Computed values

cubic Cs₄PaNp₃S₁₂ (cesium protactinium neptunium sulfide) [No. 229] was studied in r2SCAN+rVV10, where its occupation n_5f per Np atom equals 3.9, its occupied Np 5f band centre relative to EF equals -1.40 eV, its occupation n_3p per S atom equals 4.5 and its occupied S 3p band centre relative to EF equals -2.16 eV.

cubic Ba₂O₆TeZn [No. 225] was studied in r²SCAN, where its occupation n_5p per Te atom equals 1.2, its mean energy of the filled tellurium 5p states measured from the valence band edge equals -5.13 eV, its occupation n_2p per O atom equals 5.2 and its mean energy of the filled oxygen 2p states measured from the valence band edge equals -1.89 eV.

hexagonal BaPdSb (barium palladium antimonide) [No. 194] was studied in r2SCAN+rVV10, where its occupation n_5p per Ba atom equals 6.0, its occupied Ba 5p band centre relative to EF equals -13.18 eV, its occupation n_4d per Pd atom equals 9.5, its occupied Pd 4d band centre relative to EF equals -2.48 eV, its occupation n_5s per Sb atom equals 1.7 and its occupied Sb 5s band centre relative to EF equals -8.94 eV.

Within r2SCAN+rVV10, monoclinic Tl₃Nd₂TbTe₆ (thallium neodymium terbium telluride) [No. 12] is found to have an occupation n_6s per Tl atom of 1.9, a mean energy of the filled thallium 6s states measured from the valence band edge of -5.33 eV, an occupation n_6p per Tl atom of 1.0, an occupation n_5d per Nd atom of 1.9, an occupation n_5d per Tb atom of 1.9 and an occupation n_5s per Te atom of 1.7.

tetragonal Sc-Fe-Ga compound ScFe₄Ga₈ [No. 139] was studied in r²SCAN, where its occupation n_3d per Sc atom equals 1.9, its occupied Sc 3d band centre relative to EF equals -2.16 eV, its occupation n_3d per Fe atom equals 6.9, its occupied Fe 3d band centre relative to EF equals -2.56 eV, its occupation n_4s per Ga atom equals 1.1 and its occupied Ga 4s band centre relative to EF equals -7.18 eV.

Within r²SCAN, orthorhombic Mn-Rh compound MnRh [No. 65] is found to have an occupation n_3d per Mn atom of 5.5, an occupied Mn 3d band centre relative to EF of -2.97 eV, an occupation n_4d per Rh atom of 8.4 and an occupied Rh 4d band centre relative to EF of -2.66 eV.

Within r2SCAN+rVV10, monoclinic FRbS₂Th [No. 11] is found to have an occupation n_4p per Rb atom of 6.0, a mean energy of the filled rubidium 4p states measured from the valence band edge of -9.19 eV, an occupation n_6d per Th atom of 2.0, a mean energy of the filled thorium 6d states measured from the valence band edge of -2.86 eV, an occupation n_5f per Th atom of 0.6 and a mean energy of the filled thorium 5f states measured from the valence band edge of -1.17 eV.

Within r2SCAN+rVV10, monoclinic AsSiTe₂Y₄ [No. 10] is found to have an occupation n_4d per Y atom of 2.0, an occupation n_3p per Si atom of 3.3, an occupied Si 3p band centre relative to EF of -1.89 eV, an occupation n_4s per As atom of 1.5, an occupied As 4s band centre relative to EF of -11.22 eV and an occupation n_4p per As atom of 4.0.